Simulation summary

1. Nb5TaAsP5 (Cm, No. 8), +1.5% shear strain between [001] and [010]: rSCAN electronic DOS in a window of about ±0.4 eV centered on the Fermi energy 0.226 states/eV per atom